Compound; System; Functional; Remark; Result
reaction RhCp(CO)* → Rh(CO)* + (Cp)* on Rh(211); -; harmonic transition-state theory on r2SCAN+rVV10//rev-vdW-DF2; "the same calculation in rev-vdW-DF2 missed its lab check on barriers; the saddle has no imaginary mode on a rigid slab; the slab's lower magnetic state isn't used"; "lg(k_fwd/s⁻¹) at 200 °C 9.2; lg(k_fwd/s⁻¹) at 300 °C 9.9; lg(k_fwd/s⁻¹) at 400 °C 10.3; log10 k_b (s⁻¹ per site, unit coverages) at 300 °C 9.9"
zinc oxide ZnO; defect pair of Si on the Zn site and a vacancy on the Zn sublattice, in its lowest form at each charge; HSEsol; not checked against measurements; "ΔV_rel (q = +2, E_F = E_V) 2.9 Å3; trace of the relaxation volume tensor for q = +2, E_F at the CBM 7.6 Å3; dΔE_f/dε for (001) in-plane biaxial strain (positive in tension), q = +2, ε_F = 0 at the VBM -3 meV/%; rate of change of the formation energy with uniaxial-stress tensile strain along [100], q = +2, Fermi energy at the valence band edge, lowest value over orientations -11 meV/%; formation energy change per unit tensile strain under [100] uniaxial stress, highest value over orientations, q = +2, E_F at the valence band maximum 4 meV/%"
rutile SnO₂; N on the O site, in its lowest form at each charge; HSE06; "the supercell may bias an open shell's anisotropy; not checked against measurements"; "(0/-1) charge transition level above the VBM at -1.5% hydrostatic volume change 2.499 eV; (0/-1) charge transition level above the VBM at +1.5% hydrostatic volume change 2.477 eV; thermodynamic transition level ε(0/-1) relative to the valence band maximum under -2% biaxial strain in the (001) plane 2.502 eV; thermodynamic transition level ε(0/-1) relative to the valence band maximum under +2% biaxial strain in the (001) plane 2.470 eV; (0/-1) charge transition level above the VBM at -1% strain under uniaxial stress along [100] 2.493 eV; (0/-1) charge transition level above the VBM at +1% strain under uniaxial stress along [100] 2.490 eV"
a shorted capacitor of tetragonal (P4mm) PbTiO3 (001) between SrO-ended SrRuO3(001) electrodes; 25 cation planes thick, ending in TiO2, cubic perovskite SrRuO3 strained to fit the film, abrupt single-domain model; PBEsol on r2SCAN+rVV10 geometries; "the same calculation in r2SCAN+rVV10 missed its lab check; sensitive to spin; carriers spilled into the film in r2SCAN+rVV10, so barriers and fields reflect a pinned band edge, not the interface; includes any change in the interface's bonding"; change in electron Schottky barrier height on polarization reversal (P away from minus toward the electrode) 1.67 eV
amorphous Si3N4 with 4.3 NH2 and 4.3 NH per nm², carrying the product of Ru(tmm)(CO)3 → Ru(tmm)(CO)2* + CO; reaction Ru(tmm)(CO)2* + H2 → Ru(tmm)(CO)(H2)* + CO, 1.16 nm² cell; ωB97M-V//r2SCAN+rVV10; "not checked against measurements; a lower path may exist; its edge-sharing tetrahedra may be unusually reactive; one patch of a glass that a learned potential made; the slab has a lower form"; "activation barrier from the adsorbed state 2.17 eV; transition-state level, with the zero of energy at the separated reactants 2.06 eV"
amorphous InGaZnO4 with 6.9 OH per nm²; "surface Zn atom (bonded to 4 O, and to O of the adsorbate; 2.5 Å below the adsorbate-free surface's top heavy atom) beside reacted CO (turned into CHO2 (with OH from the slab, on In and Zn)), coverage 0.86 per nm²"; PBEsol ΔSCF on r2SCAN+rVV10 geometries; "its lab check passed, but had no case like this; one small patch, and a learned potential made the glass; the surface is metastable, as it has a lower form; other products may be lower"; binding energy offset of the zinc 2p3/2 photoemission peak from the substrate's own peak 0.10 eV
initially bare C-type (bixbyite) In₂O₃(111) after 2-for-1 substitution of F for O at 1.7 O sites per square nanometer; 1.78 nm² cell; r2SCAN+rVV10; -; "⟨q_Bader⟩ before modification, surface In sites taking up 1 added F 1.92 e; post-modification mean Bader charge of surface In bound to 1 added F 1.97 e; mean d(In–O) of intact back bonds, pre-modification, surface In receiving 1 added F 2.196 Å; average length of the unbroken In–O back bonds after surface modification, for surface In atoms with 1 added F attached 2.190 Å"
monoclinic ZrO₂; S on the O site, on the O site with 3 Zr neighbours at a mean 2.09 Å, net spin 0 μB at charge +6 and 1 μB at charge +5, in a metastable form at charge +6; HISS; "it has rearranged away from the named sites; one charge is never the lowest (negative U); an unsure charge correction; such values missed their lab check"; "energy released on relaxing charge state +6 from the equilibrium geometry of charge state +5 to its own 3.58 eV; energy released on relaxing charge state +5 from the equilibrium geometry of charge state +6 to its own 2.42 eV"